Simulation summary

We ran r2SCAN+SOC on the (311) surface of Cu3Au-type PdCu3 (5.5 Å thick film) (remark: doubtful: it includes the strain energy of another functional's geometry) and found that its surface energy is 1.8 J/m2.

When the (010) surface of InGaAsSb (Cm) (10.8 Å thick film) is calculated with PET-MAD-S 1.6+D3(BJ) (machine-learned potential), the surface energy is 0.6 J/m2.

When the (11-20) surface of ordered AlP0.5Sb0.5 (R3m) (8.2 Å thick film) is calculated with PBEsol, the surface energy is 0.6 J/m2.

We ran PBEsol on the (11-20) surface of TiCuAl (P-6m2) (6.3 Å thick film) and found that its surface energy is 2.0 J/m2.

When the (010) surface of Ti3Ru3Ni2Al2 (Amm2) (6.2 Å thick film) is calculated with PBEsol, the surface energy is 2.4 J/m2.

When the (100) surface of CsRbSb2S4 (C2) (7.9 Å thick film) is calculated with vdW-DF-C09 (remark: doubtful: it includes the strain energy of another functional's geometry), the surface energy is 0.2 J/m2.

When the (110) surface of Ti4Ga5Sn (P4/m) (17.9 Å thick film) is calculated with LDA (remark: doubtful: it includes the strain energy of another functional's geometry), the surface energy is 2.1 J/m2.

When the (11-20) surface of ordered Cd0.75Hg0.25Te (P3m1) (6.9 Å thick film) is calculated with r²SCAN, the surface energy is 0.2 J/m2.

We ran r2SCAN+SOC on the (100) surface of MgTiIrPt (I-4m2) (6.2 Å thick film) (remark: doubtful: it includes the strain energy of another functional's geometry) and found that its surface energy is 2.1 J/m2.

We ran HSEsol on the (110) surface of orthorhombic Ti3Sn (10.0 Å thick film) (remark: doubtful: it includes the strain energy of another functional's geometry) and found that its surface energy is 1.8 J/m2.

When the (110) surface of Ni2AgAl3 (P4/mmm) (4.1 Å thick film) is calculated with LDA (remark: doubtful: it includes the strain energy of another functional's geometry), the surface energy is 1.8 J/m2.

We ran vdW-DF on the (10-10) surface of TiNi2Si6 (P-3m1) (9.6 Å film) (remark: doubtful: it includes the strain energy of another functional's geometry) and found that its surface energy is 1.2 J/m2.

We ran HSE06 on the (11-20) surface of LaHfAu2Ga2 (P-6m2) (8.9 Å thick film) (remark: doubtful: it includes the strain energy of another functional's geometry) and found that its surface energy is 1.5 J/m2.

When the (010) surface of K3BiO4 (P-1) (12.3 Å thick film) is calculated with LDA (remark: doubtful: it includes the strain energy of another functional's geometry), the surface energy is 0.6 J/m2.

When the (001) surface of Ta4InSe4S4 (F-43m) (5.2 Å film) is calculated with TM (remark: doubtful: it includes the strain energy of another functional's geometry), the surface energy is 0.5 J/m2.

When the (100) surface of Hf2Co2Zn (Immm) (8.0 Å thick film) is calculated with PBEsol, the surface energy is 2.2 J/m2.

When the (11-20) surface of hexagonal La2O2S (P-3m1) (6.0 Å thick film) is calculated with r²SCAN, the surface energy is 1.0 J/m2.

We ran HSE06 on the (10-11) surface of Cu7In6 (R-3m) (4.4 Å thick film) (remark: doubtful: it includes the strain energy of another functional's geometry) and found that its surface energy is 0.8 J/m2.

We ran r2SCAN+SOC on the (110) surface of V5Mo4Rh (P4/mmm) (8.6 Å thick film) (remark: doubtful: it includes the strain energy of another functional's geometry) and found that its surface energy is 2.8 J/m2.

When the (11-20) surface of ordered Mg0.5Cd0.5S (R3m) (6.1 Å thick film) is calculated with r²SCAN, the surface energy is 0.6 J/m2.

When the (110) surface of HfZr3CN3 (P4mm) (11.4 Å thick film) is calculated with rev-vdW-DF2 (remark: doubtful: it includes the strain energy of another functional's geometry), the surface energy is 1.8 J/m2.

We ran r²SCAN on the (110) surface of VMoFe2 (P4/mmm) (7.7 Å film) and found that its surface energy is 3.1 J/m2.

We ran TM on the (100) surface of In5PAs3Sb (Imm2) (8.7 Å thick film) (remark: doubtful: it includes the strain energy of another functional's geometry) and found that its surface energy is 0.5 J/m2.

We ran HISS on the (110) surface of Pd2Al (I4/mmm) (14.5 Å thick film) (remark: doubtful: it includes the strain energy of another functional's geometry) and found that its surface energy is 1.5 J/m2.

We ran LDA on the (100) surface of RbAu2PSe4 (I222) (12.8 Å thick film) and found that its surface energy is 0.4 J/m2.

We ran r²SCAN on the (110) surface of Si4C (I41/amd) (9.9 Å film) and found that its surface energy is 1.3 J/m2.

When the (100) surface of CdC4N2H4Cl2 (C2/m) (11.5 Å thick film) is calculated with HSE06, the surface energy is 0.0 J/m2.

We ran optB88-vdW on the (110) surface of Zr4PtCu (P4/mmm) (9.3 Å thick film) (remark: doubtful: it includes the strain energy of another functional's geometry) and found that its surface energy is 1.9 J/m2.

We ran HSE06 on the (110) surface of Zr2Ni2In (Cmmm) (11.3 Å film) (remark: doubtful: it includes the strain energy of another functional's geometry) and found that its surface energy is 2.0 J/m2.

When the (10-10) surface of Mg3PdAl3Ge2 (P-62m) (17.5 Å thick film) is calculated with r2SCAN+rVV10 (remark: doubtful: it includes the strain energy of another functional's geometry), the surface energy is 1.1 J/m2.

When the (110) surface of MgHfIr2 (Fm-3m) (4.5 Å thick film) is calculated with r²SCAN, the surface energy is 2.1 J/m2.

We ran PBEsol on the (11-20) surface of SrGaSi (P-6m2) (16.6 Å thick film) and found that its surface energy is 0.9 J/m2.